DFT results

crystal & space group & case & method & remark & E$_{surf}$ [J/m²] & lab value \\
\hline
tetragonal Sc$_2$Sb (101) surface & P4/nmm, tetragonal & 7.3 Å film & PBEsol & - & 1.55 & - \\
orthorhombic ordered InP$_{0.5}$As$_{0.5}$ (100) surface & Pca2$_1$, orthorhombic & 3.6 Å film & r²SCAN & - & 0.35 & - \\
tetragonal Sc$_4$PS$_4$ (110) surface & I4/m, tetragonal & 17.3 Å film & HSEsol & doubtful: it includes the strain energy of another functional's geometry & 1.18 & - \\
hexagonal Ca$_3$SeC$_3$ (11-20) surface & P-6m2, hexagonal & 10.1 Å film & WC & doubtful: it includes the strain energy of another functional's geometry & 0.89 & - \\
orthorhombic Ca$_2$SrTe$_3$ (010) surface & Immm, orthorhombic & 16.1 Å film & PBEsol & - & 0.33 & - \\
CsPdTe & C2/m & (010) surface, 6.9 Å film & PBEsol & - & 0.61 & - \\
orthorhombic VMgO$_3$ (010) surface & Cmcm, orthorhombic & 15.2 Å film & HSE06 & - & 0.81 & - \\
orthorhombic In$_2$AuPd$_8$ (010) surface & Immm, orthorhombic & 10.6 Å film & PBEsol & - & 1.59 & - \\
rhombohedral InCdSbS (11-20) surface & R3m, rhombohedral & 6.6 Å film & PBEsol+D3(BJ) & doubtful: it includes the strain energy of another functional's geometry & 0.61 & - \\
orthorhombic InZn$_3$ (001) surface & Cmcm, orthorhombic & 8.4 Å film & PET-OMat-S (machine-learned potential) & - & 0.51 & - \\
monoclinic Cd$_3$O$_2$Cl$_2$ (001) surface & P2$_1$/c, monoclinic & 8.9 Å film & r²SCAN & - & 0.64 & - \\
AgZn4 & C2/m & (100) surface, 11.8 Å film & MACE-MPA-0 (machine-learned potential) & - & 0.67 & - \\
tetragonal Au$_3$Zr$_2$Mg (101) surface & P4/mmm, tetragonal & 11.9 Å film & SevenNet-0 (machine-learned potential) & - & 1.19 & - \\
monoclinic GaFrS$_2$ (001) surface & C2/c, monoclinic & 5.4 Å film & r²SCAN & - & 0.39 & - \\
Nb4Ni & Fmmm & (010) surface, 8.6 Å film & vdW-DF-cx & doubtful: it includes the strain energy of another functional's geometry & 2.63 & - \\
orthorhombic Sc$_2$SbBi (010) surface & Pbcm, orthorhombic & 10.8 Å film & PET-OMat-S (machine-learned potential) & - & 0.71 & - \\
tetragonal Zn$_4$Ag$_3$Co (110) surface & P4/mmm, tetragonal & 4.0 Å film & MACE-MPA-0 (machine-learned potential) & - & 0.90 & - \\
orthorhombic GaZn$_2$LaGe (100) surface & Imm2, orthorhombic & 8.5 Å film & r²SCAN & - & 1.01 & - \\
CdHg2S3 & Cc & (010) surface, 12.4 Å film & PET-MAD-S 1.6+D3(BJ) (machine-learned potential) & - & 0.45 & - \\
orthorhombic ordered Cd$_{0.8}$Hg$_{0.2}$Se$_{0.2}$Te$_{0.8}$ (100) surface & Imm2, orthorhombic & 9.1 Å film & r²SCAN & - & 0.24 & - \\
tetragonal SnAg$_2$LaGe (100) surface & I4mm, tetragonal & 4.4 Å film & PBEsol & - & 1.09 & - \\
orthorhombic Cd$_2$MgS$_2$Se (100) surface & Imm2, orthorhombic & 4.1 Å film & r²SCAN & - & 0.42 & - \\
monoclinic Al$_2$O$_3$ (001) surface & C2/c, monoclinic & 11.6 Å film & HSE06 & - & 1.50 & Al2O3 (phase not stated): mean surface energy 0.905 J/m² (face) \\
MgYAl4 & P-3m1 & (10-10) surface, 4.8 Å film & PET-OMat-S (machine-learned potential) & - & 0.97 & - \\
monoclinic Zn$_5$Cu$_4$Ba$_2$ (100) surface & C2/m, monoclinic & 15.3 Å film & HSE06 & doubtful: it includes the strain energy of another functional's geometry & 0.88 & - \\
monoclinic Zn$_2$IrY$_8$ (100) surface & C2/m, monoclinic & 8.4 Å film & PBEsol & - & 1.26 & - \\
Ti2TaMn & P4/mmm & (110) surface, 8.4 Å film & PBEsol & - & 2.37 & - \\
rhombohedral Ti$_2$Se$_3$ (10-11) surface & R-3c, rhombohedral & 5.2 Å film & MACE-MPA-0 (machine-learned potential) & - & 0.44 & - \\
trigonal AlGa$_2$As$_3$ (10-10) surface & P31m, trigonal & 18.0 Å film & HSE06 & - & 0.67 & - \\
TiNi3Al4 & I4/mmm & (100) surface, 9.7 Å film & MEAM (force field) & - & 1.57 & - \\
MgMnAu2 & P4/mmm & (110) surface, 9.1 Å film & BLYP & doubtful: it includes the strain energy of another functional's geometry & 0.77 & - \\
tetragonal Al$_2$AuPtLa (100) surface & P4/nmm, tetragonal & 8.7 Å film & r²SCAN & - & 1.27 & - \\